First-principles data

In3Ga4P6As in R3m, No. 160, under biaxial strain of +2% in the (0001) plane; HSE06; lattice constant a: 4.096 Å; lattice constant c: 68.41 Å; density: 4.431 g/cm³; mean distance to the nearest neighbour: 2.440 Å; shortest distance from Ga to its first shell of neighbours: 2.362 Å; longest distance from Ga to its first shell of neighbours: 2.493 Å
ReNiSn in P-43m; r²SCAN; lattice constant a: 5.862 Å; density: 11.99 g/cm³; mean distance to the nearest neighbour: 2.523 Å; shortest distance from Ni to its first shell of neighbours: 2.491 Å; longest distance from Ni to its first shell of neighbours: 2.586 Å